First-principles data

Crystal	Symmetry	Functional	Remark	Bulk modulus [GPa]
MnFe3Co2Ni2	C222	PBEsol	doubtful	180
Cu2As	Fm-3m	PET-OMAD-S (machine-learned potential)	-	114